[r2SCAN+rVV10 shifted to the HSE06 gap] HgGaCl4 [P-1]: principal refractive index at 589 nm approximately along b* = 1.86, refractive index at 589 nm for light polarized at 35° to a = 1.89, refractive index n for 589 nm light polarised at 19° to the c axis = 2.13
[r2SCAN] Sc4Rh2AuIn [R-3m]: real permittivity ε′ at 633 nm = -0.24, imaginary permittivity ε″ at 633 nm = 6.5
[r2SCAN] C14 HfFe2 [P63/mmc]: relative change in magnetic moment per unit volumetric strain, (dM/M)/(dV/V) = 1.12, B = 150 GPa
[r2SCAN+rVV10] FeTa4Te4 [Pbam]: PDOS(EF) of iron 3d orbitals per eV per atom of Fe = 0.26, PDOS(EF) of tantalum 5d orbitals per eV per atom of Ta = 0.36, PDOS(EF) of tellurium 5s orbitals per eV per atom of Te = 0.001, PDOS(EF) of tellurium 5p orbitals per eV per atom of Te = 0.13
[r2SCAN] CaMgCu [Cmcm]: average QTAIM charge of Ca = 1.29 e, average QTAIM charge of Mg = 1.03 e, average QTAIM charge of Cu = -2.32 e
[r2SCAN shifted to the HSE06 gap] BaBiNbO6 [P-31c]: lowest photon energy with direct absorption coefficient α_dir ≥ 1 μm⁻¹ = 3.05 eV, theoretical absorption edge offset above Eg = 0.20 eV, lowest photon energy with direct absorption coefficient α_dir ≥ 10 μm⁻¹ = 3.78 eV, α_dir(589 nm) = 0.00 per μm, theoretical maximum power conversion efficiency of a 0.5 μm thick solar cell from direct absorption = 4.0 %
[r2SCAN shifted to the HSE06 gap] Sr2HgO2Br2 [C2/m]: lowest photon energy with direct absorption coefficient α_dir ≥ 1 μm⁻¹ = 4.93 eV, theoretical absorption edge offset above Eg = 0.34 eV, lowest photon energy with direct absorption coefficient α_dir ≥ 10 μm⁻¹ = 5.39 eV, α_dir(589 nm) = 0.00 per μm, theoretical maximum power conversion efficiency of a 0.5 μm thick solar cell from direct absorption = 0.0 %
[r2SCAN] YNi2Zn5 [Immm]: L* (CIELAB colour) = 81, CIE 1976 a* coordinate = 6, CIE b* = 2, chroma in the CIE L*a*b* colour space = 6
[r2SCAN] Hf4Zr5 [I4/mmm]: average interband ε₂ between 800 and 2500 nm = 29
[r2SCAN] MgTeO4 [Pbcn]: density-of-states mass of conduction electrons = 0.42 m₀, electron effective density of states (Nc) at room temperature = 6.9e+18 per cm³, splitting between the lowest and second-lowest conduction bands = 0.90 eV, hole effective mass = 5.4 m₀, valence band DOS mass = 7.5 m₀, effective density of states in the valence band at room temperature = 5.2e+20 per cm³
[r2SCAN shifted to the HSE06 gap] potassium lutetium double molybdate (KLuMo2O8) [P-3m1]: lowest photon energy with direct absorption coefficient α_dir ≥ 1 μm⁻¹ = 5.60 eV, theoretical absorption edge offset above Eg = 0.03 eV, lowest photon energy with direct absorption coefficient α_dir ≥ 10 μm⁻¹ = 5.67 eV, α_dir(589 nm) = 0.00 per μm, theoretical maximum power conversion efficiency of a 0.5 μm thick solar cell from direct absorption = 0.0 %
[r2SCAN+rVV10] CsPdNpTe3 [P2_1/m]: Cs 5p orbital occupancy per atom = 6.0, cesium 5p band centre (filled states only, Fermi level at zero) = -8.85 eV, Pd 4d orbital occupancy per atom = 9.3, palladium 4d band centre (filled states only, Fermi level at zero) = -2.77 eV, Np 6d orbital occupancy per atom = 2.4, Np 5f orbital occupancy per atom = 4.1
[r2SCAN+rVV10] Fr2CuInCl6 [Fm-3m]: Bader volume averaged over Fr sites = 37.2 Å³, Bader volume averaged over Cu sites = 12.3 Å³, Bader volume averaged over In sites = 14.3 Å³, Bader volume averaged over Cl sites = 27.6 Å³
[r2SCAN] α-MoSi2 [I4/mmm]: bare plasma frequency ωpl = 2.32 eV, root-mean-square Fermi velocity = 6.36 ×10⁵ m/s, ρλ = 58.8 ×10⁻¹⁶ Ω m², plasma frequency along the direction where it is lowest = 2.15 eV, maximum Drude plasma frequency = 2.64 eV, resistivity–mean free path product along the best axis = 50.1 ×10⁻¹⁶ Ω m²
[r2SCAN+rVV10] La5BiSb4 [R-3m]: bare plasma frequency ωpl = 1.02 eV, root-mean-square Fermi velocity = 4.26 ×10⁵ m/s, ρλ = 207 ×10⁻¹⁶ Ω m², plasma frequency along the direction where it is lowest = 1.02 eV, maximum Drude plasma frequency = 1.03 eV, resistivity–mean free path product along the best axis = 206 ×10⁻¹⁶ Ω m²
[r2SCAN + spin-orbit coupling] C12H12O4 [P2_1]: valence-band spin splitting = 0.00 meV, energy separation of the spin-split conduction bands = 0.00 meV
[r2SCAN shifted to the HSE06 gap + spin-orbit coupling] PbPdCl4 [I-4m2]: refractive index at 589 nm (E ⊥ c) = 2.26, c-axis refractive index at 589 nm = 2.04
[r2SCAN] LaGdCu2O2Te2 [P4mm]: average QTAIM charge of La = 2.00 e, average QTAIM charge of Gd = 2.05 e, average QTAIM charge of Cu = 0.23 e, average QTAIM charge of O = -1.37 e, average QTAIM charge of Te = -0.89 e
[r2SCAN+U] FeHf2F11 [Ibam]: magnetic moment per atom = 0.00 μB per atom
[r2SCAN] Ti4CrAu3 [P4/mmm]: elastic constant C11 = 196 GPa, elastic constant C12 = 103 GPa, elastic constant C13 = 110 GPa, elastic constant C33 = 180 GPa, elastic constant C44 = 76.0 GPa, elastic constant C66 = 50.5 GPa
[r2SCAN] distrontium diborate (Sr2B2O5) [Immm]: E_f = -2.94 eV atom⁻¹
[r2SCAN] LaPd9Sn2 [P4/mmm]: L* (CIELAB colour) = 82, CIE 1976 a* coordinate = -2, CIE b* = 4, chroma in the CIE L*a*b* colour space = 5
[r2SCAN] TiW4 [C2/m]: E_f = -0.06 eV atom⁻¹
[r2SCAN+rVV10] Rb3AgU2Se6 [C2/m]: magnetic moment on the uranium atom = 2.05 Bohr magnetons
[r2SCAN] YAu [Pnma]: L* (CIELAB colour) = 77, CIE 1976 a* coordinate = 0.00, CIE b* = 8, chroma in the CIE L*a*b* colour space = 8
[r2SCAN+rVV10] Au2InGaTe4 [I-4]: L* (CIELAB colour) = 64, CIE 1976 a* coordinate = 6, CIE b* = -1, chroma in the CIE L*a*b* colour space = 6
[r2SCAN] Ta2MoCo [P4/mmm]: magnetic moment per atom = 0.31 μB per atom
[HSE06] SrMnF6 [R-3]: theoretical lowest direct bandgap = 5.60 eV
[r2SCAN] Ba3SrTe2O9 [P-3m1]: E_f = -2.31 eV atom⁻¹
[r2SCAN] ScPd2Ge3 [I4/mmm]: bare plasma frequency ωpl = 3.62 eV, root-mean-square Fermi velocity = 4.51 ×10⁵ m/s, ρλ = 19.0 ×10⁻¹⁶ Ω m², plasma frequency along the direction where it is lowest = 1.62 eV, maximum Drude plasma frequency = 4.28 eV, resistivity–mean free path product along the best axis = 13.6 ×10⁻¹⁶ Ω m²
[r2SCAN+rVV10] C8H6ClN3O2S4 [P-1]: modulus of elasticity in shear = 4.9 GPa, modulus of elasticity = 13.1 GPa, Poisson ratio = 0.33, calculated density = 1.79 g/cm^3, B = 11.5 GPa, AU = 3.6
[r2SCAN] La3PtGa5O14 [P321]: compression modulus = 143 GPa